Pb3ZnSeTe3 (space group Pm) (using the Hg3ZnSeTe3 cell parameters) was studied in MACE-MPA-0 (machine-learned potential), where its lowest zone-center optical phonon frequency (negative if imaginary) equals 13.98 cm^-1.
Y2Pt3NiAl2 (space group P3m1) was studied in GGA-PBEsol, where its density of states N(E) averaged over approximately E_F ± 0.2 eV equals 0.553 states/eV per atom, its VRH shear modulus G equals 50.48 GPa, its Young's modulus E in the Hill approximation equals 133.9 GPa, its single-crystal elastic constant C11 equals 210.3 GPa, its single-crystal elastic constant C12 equals 116.9 GPa and its single-crystal elastic constant C13 equals 86.59 GPa.
LaFeGe3 (space group I4mm) ((001) plane strained biaxially by -2.25%) was studied in r²SCAN, where its density of states N(E) averaged over approximately E_F ± 0.2 eV equals 0.455 states/eV per atom, its strain energy equals 12.53 meV/atom and its average in-plane stress (tensile positive) equals -4.946 GPa.
Within rev-vdW-DF2, SnTeH2 (space group R-3m) is found to have a density of states N(E) averaged over approximately E_F ± 0.2 eV of 0.412 states/eV per atom.